Simulation summary

A La–F defect pair (La_{Zr}–F_{O}) in zircon (O4SiZr) (+1 charge state, S = 1/2, symmetry close to C1) was studied in HSE06 (remark: the defect's images may have set the spin's place), where its sum of F atomic spin populations equals 0.00 electrons, its sum of La atomic spin populations equals 0.00 electrons, its sum of O atomic spin populations equals 1.03 electrons, its sum of Si atomic spin populations equals -0.01 electrons and its sum of Zr atomic spin populations equals -0.02 electrons.

Within HSE06, F on O's site next to Ga on Zr's site in monoclinic ZrO2 (P21/c) (charge +1, spin 1/2, on the O site with 3 Zr at a mean 2.09 Å, about C1 symmetry) (remark: a lower, rearranged state exists) is found to have a sum of F atomic spin populations of 0.00 electrons, a sum of Ga atomic spin populations of -0.01 electrons, a sum of O atomic spin populations of 1.03 electrons and a sum of Zr atomic spin populations of -0.02 electrons.

Within r2SCAN on HSE06 geometries, F on O's site next to Zr on Hf's site in HfO2 (Pca21) (charge 0, spin 1/2, on the O site with 3 Hf at a mean 2.10 Å, about C1 symmetry) (remark: the electron may be partly the host's own) is found to have a sum of F atomic spin populations of 0.02 electrons, a sum of Hf atomic spin populations of 0.23 electrons, a sum of O atomic spin populations of 0.28 electrons and a sum of Zr atomic spin populations of 0.46 electrons.

An Y–F defect pair (Y_{Ti}–F_{O}) in anatase O2Ti (I4_1/amd, tetragonal) (charge state +1, total spin 1/2, approximate point group C2v) was studied in PBEsol on HSE06 geometries (remark: a lower, rearranged state exists), where its sum of F atomic spin populations equals 0.00 electrons, its sum of O atomic spin populations equals 1.05 electrons, its sum of Ti atomic spin populations equals -0.05 electrons and its sum of Y atomic spin populations equals 0.00 electrons.

F on N's site next to Mn on Ga's site in wurtzite GaN (P63mc) (charge +2, spin 2, about Cs symmetry) was studied in r2SCAN on HSE06 geometries, where its sum of F atomic spin populations equals 0.06 electrons, its sum of Ga atomic spin populations equals 0.10 electrons, its sum of Mn atomic spin populations equals 3.78 electrons and its sum of N atomic spin populations equals 0.06 electrons.

Within HSE06, an Y–F defect pair (Y_{Zr}–F_{O}) in ordered Hf0.5Zr0.5O2 (Pc, monoclinic) (polar orthorhombic, layer-by-layer Hf/Zr ordering on (001), defect charge -1, total spin 1/2, O site (nearest neighbors: 1 Hf + 2 Zr, avg. 2.11 Å), defect point group ≈ C1) (remark: this charge is never the stable one) is found to have a sum of F atomic spin populations of 0.02 electrons, a sum of Hf atomic spin populations of 0.11 electrons, a sum of O atomic spin populations of 0.28 electrons, a sum of Y atomic spin populations of 0.00 electrons and a sum of Zr atomic spin populations of 0.59 electrons.

Within r2SCAN on HSE06 geometries, F on O's site next to Y on Ge's site in alpha-quartz GeO2 (P3121) (charge +1, spin 1/2, about C1 symmetry) is found to have a sum of F atomic spin populations of 0.00 electrons, a sum of Ge atomic spin populations of -0.01 electrons, a sum of O atomic spin populations of 1.02 electrons and a sum of Y atomic spin populations of -0.01 electrons.

A F–W defect pair (F_{i}–W_{In}) in monoclinic GaInO4Zn (P2/m, monoclinic) (row-ordered Ga/Zn, charge state +1, S = 1/2, at the In site coordinated by 6 O (average distance 2.19 Å), approximately Cs symmetry) was studied in r2SCAN on HSE06 geometries (remark: sensitive to the k-mesh), where its sum of F atomic spin populations equals 0.00 electrons, its sum of Ga atomic spin populations equals 0.00 electrons, its sum of In atomic spin populations equals 0.05 electrons, its sum of O atomic spin populations equals 0.20 electrons, its sum of W atomic spin populations equals 0.74 electrons and its sum of Zn atomic spin populations equals 0.00 electrons.

Within r2SCAN on HSE06 geometries, a F–S defect pair (F_{i}–S_{Si}) in Si (spin-1/2 center with charge 0, near-Cs symmetry) (remark: probably depends on the cell's size; sensitive to the k-mesh) is found to have a sum of F atomic spin populations of 0.02 electrons, a sum of S atomic spin populations of 0.03 electrons and a sum of Si atomic spin populations of 0.95 electrons.